1. TaNb2C3 (No. 129), (1 0 0) slab, 7.9 Å film: r2SCAN meta-GGA calculated E_gap 0.00 eV
2. AlGa3Te3S (No. 8): HSE06+D3 calculated E_gap 1.48 eV